Simulation summary

With r2SCAN, we obtain for TiPdNiGa (space group F-43m) an enthalpy of formation of -0.58 eV atom⁻¹.